An O atom (bonded to 1 In, 1 Ga and 2 Zn; 2.76 Å from the defect) at interstitial H (charge +1; as a hydroxyl; nearest metals Zn at 2.3 Å, Zn at 2.4 Å, In at 2.6 Å, In at 2.6 Å and In at 2.8 Å) in amorphous In-Ga-Zn-O (In:Ga:Zn = 3:1:2) was studied in LAK on r2SCAN geometries (remark: such values missed their lab check; a learned potential made the glass), where its nuclear quadrupole coupling constant C_Q of ¹⁷O equals -2.77 MHz.

Within harmonic transition-state theory on RPBE//rev-vdW-DF2, the reaction AlH(CH3)2Cl* + Ti(CH3)Cl2* → Al(CH3)2Cl* + TiH(CH3)Cl2* on Al-terminated Al3Ti(110) (remark: the program warned about an electronic state; only an estimate, as no saddle converged) is found to have a log10 k_fwd (s⁻¹ per site, unit coverages) at 200 °C of -0.8, a log10 k_fwd (s⁻¹ per site, unit coverages) at 300 °C of 1.5 and a log10 k_fwd (s⁻¹ per site, unit coverages) at 400 °C of 3.1.

Within LAK on r2SCAN geometries, the 3C polytype of SiC (F-43m) with aluminum substituting for 6.25% of the silicon at a dopant density of 3.0×10²¹ cm⁻³ (periodic array of neutral dopants, at the undoped r2SCAN lattice, no spin-orbit coupling) (remark: not checked against measurements) is found to have a root-mean-square matrix element for hole scattering by dopants, multiplied by the cell volume, at wavevector transfer 1.02 Å⁻¹ and 0.17 eV from the band edge of 42 eV Å³.

Within r2SCAN with semicore states, a Ga atom (bonded to 4 O at 1.84 to 1.90 Å) in amorphous indium-gallium oxide (1:5 In:Ga) (defect-free, quenched sample 2) (remark: such values missed their lab check; a learned potential made the glass) is found to have a ⁷¹Ga C_Q of 16.2 MHz.

Within r2SCAN+rVV10 on rescaled rev-vdW-DF2 geometries, Mo in place of one Si atom 0.4 Å below the Si-terminated TaSi2(10-12) surface (remark: the same calculation in rev-vdW-DF2 missed its lab check on pure metals) is found to have a Mo-for-Si substitution energy vs. solid molybdenum and silicon of 2.31 eV and a ΔE_seg (this site minus the equivalent site at 4.2 Å depth) of 0.08 eV.

H2O on GaAs(100)(2×2) terminated by As dimers carrying one H per dimer (coverage 0.78 per nm², intact) was studied in r2SCAN+rVV10, where its E_def(surface) equals 0.01 eV, its deformation energy of the adsorbate equals 0.01 eV, its interaction energy between the deformed adsorbate and the deformed surface equals -0.38 eV, its nonlocal correlation contribution to the adsorption energy (dispersion) equals -0.11 eV, its ΔE_ZPE on adsorption equals 0.04 eV and its highest harmonic ν̃ of the adsorbate equals 3841 cm-1.

Within PBEsol ΔSCF on r2SCAN+rVV10 geometries, a surface O atom (bonded to Si, and to Si of the adsorbate; 0.9 Å below the adsorbate-free surface's top heavy atom) beside reacted SiHMe3 (split into C3H9Si (on O) and H (on Si)) on dried amorphous SiO2, with strained, exposed Si and 1.4 free OH per nm² (coverage 0.69 per nm²) (remark: its lab check passed, but had no case like this; one small patch, and a learned potential made the glass; the surface is metastable, as it has a lower form; other products may be lower) is found to have an O 1s binding energy (referenced to the vacuum level of the adsorbate-free surface, calibrated to one measured line) of 537.45 eV and an O 1s chemical shift referenced to the substrate's own O 1s line of -0.72 eV.

Within PBEsol, the bcc-W(110)/B1-TiN(001)/bcc-W(110) trilayer with 2 atomic layers of TiN (listed from the bottom up, matched at 15:12:15 surface cells, strained by up to 2.2%, each crystal's close-packed rows turned from the last one's by 8° then 8°) (remark: the same calculation in r2SCAN missed its lab check; an idealized interface) is found to have a work of adhesion between the TiN and the upper W of 2.42 J m-2.

Ga_i in a-SiBCN:H (8% H) (charge +1, Fermi level at mid-gap, mean over cells' lowest sites) was studied in DD-PBE0 on r2SCAN geometries (remark: not checked against measurements; the glass is a bond-switching model; the guest binds to a flaw of the glass in some cells; the glass settled further in some cells), where its solution energy relative to an isolated Ga atom equals -2.68 eV.

the clean Ni(111) surface after uptake of 19.2 Cl atoms/nm² (0.62 nm² cell) was studied in RPBE//r2SCAN+rVV10 (remark: a lower structure may exist; a rebuilt layer, which a real surface needn't reach; its electronic state is in doubt; r2SCAN+rVV10 missed its lab check on level shifts), where its vacuum level relative to the Fermi level equals 6.01 eV and its work function shift with respect to the unmodified surface equals 1.09 eV.

the gas-phase dissociative ionization e⁻ + HC3N → NCCC⁺ + H + 2 e⁻ (parent molecule: cyanoacetylene) was studied in r2SCAN-D4//ωB97X-D3(BJ), where its thermochemical threshold at 0 K equals 16.98 eV.

An O atom (bonded to 4 In; to 3 In without the defect; 3.53 Å from the defect) at interstitial H (charge -1; as a hydroxyl; nearest metals In at 2.8 Å, In at 2.8 Å, In at 2.9 Å, In at 3.0 Å and In at 3.1 Å) in amorphous In-Ga-Zn-O (In:Ga:Zn = 2:1:1) was studied in r2SCAN (remark: such values missed their lab check; a learned potential made the glass; it may ionize in a larger cell; metals trap two of the electrons, and in HSE06 such forms are almost never as stable as charge +1; includes a lasting rearrangement of the glass), where its nuclear quadrupole coupling constant C_Q of ¹⁷O equals 2.49 MHz and its EFG tensor asymmetry equals 0.73.